Computed values

4H-Ge (space group P63/mmc), started as P63/mmc / WC (remark: doubtful: it includes the strain energy of another functional's geometry) / E − E(diamond structure) 11.70 meV per atom